Calculated properties

Within PET-MAD-S 1.6 (machine-learned potential), AlLaGe<sub>2</sub> (space group P-3m1, No. 164) is found to have a G<sub>VRH</sub> of 31.97 GPa, a modulus of elasticity (Hill average) of 82.26 GPa, a second-order elastic constant C<sub>11</sub> of 108.3 GPa, a second-order elastic constant C<sub>12</sub> of 48.75 GPa, a second-order elastic constant C<sub>13</sub> of 39.09 GPa and a second-order elastic constant C<sub>33</sub> of 107.7 GPa.